Calculated properties

K2Al2As2O7 (P-3m1); r2SCAN meta-GGA; shear modulus μ 29 GPa; modulus of elasticity 75 GPa
2H-BaCoO3 (P63/mmc); r2SCAN meta-GGA; density 6.22 g/cm³; decomposition energy (negative if stable) -66 meV per atom; cohesion energy 5.08 eV/atom; DOS at the Fermi level 0.49 per eV per atom [measured: density = 6.1 g/cm³ (BaNiO3 type)]
ordered Mg0.5Zn0.5S (P-4m2, no. 115); G0W0 from r²SCAN, before the exciton; one-shot GW bandgap before subtracting the exciton binding energy 4.43 eV
AsTe (Fm-3m, no. 225); the RPA on the bulk modulus (on r²SCAN's orbitals); bulk modulus in the random-phase approximation 68.1 GPa
Cu6CrO8 (Fm-3m, no. 225); r²SCAN+U; bulk modulus K 155 GPa
Ti4Ta2C5 (C2/m, no. 12); r2SCAN meta-GGA; shear modulus μ 171 GPa; modulus of elasticity 411 GPa
CaB2C6 (Fmm2, no. 42); HSE06 hybrid DFT; calculated bandgap energy 1.13 eV
MgMnTi2O6 (R3, no. 146); r²SCAN+U; peak shear stress of the perfect crystal on (001) along the a axis 8.0 GPa; shear strain γ at the maximum of the stress–strain curve 20 %
Hf3Fe2Si3 (Cmcm, no. 63); DFT (PBEsol); shear modulus μ 104 GPa; modulus of elasticity 262 GPa
perovskite potassium magnesium hydride; HSE06 hybrid DFT; calculated bandgap energy 3.56 eV
ZnGa2GeAs4 (I-42m); HSE06 hybrid DFT; calculated bandgap energy 1.18 eV
Sc2IrO6 (P42/mnm); r2SCAN meta-GGA; density 5.98 g/cm³; decomposition energy (negative if stable) 47 meV per atom; cohesion energy 6.00 eV/atom
MnFe2Co3 (P-3m1); r2SCAN meta-GGA; cell volume per atom 11.5 Å3/atom
CsSc2Cl7 (P21/m, no. 11); HSE06 hybrid DFT; calculated bandgap energy 4.69 eV
Ag2CuNbTe4 (P-42m, no. 111); the RPA on formation and cohesion (on r²SCAN's orbitals); cohesive energy E_coh from ACFDT-RPA 3.35 eV/atom; formation energy from exact exchange plus RPA correlation (EXX+RPA) -0.279 eV/atom
Hf4Al4C7 (P-3m1, no. 164); r2SCAN meta-GGA; cell volume per atom 12.0 Å3/atom